DFT results

At the DFT (r2SCAN) level, SrPd₂PtAs [No. 129] shows a formation energy of -0.78 eV atom⁻¹.
At the r2SCAN+rVV10 level, Tl₆At₅Br [No. 12] shows a formation energy of -0.62 eV atom⁻¹.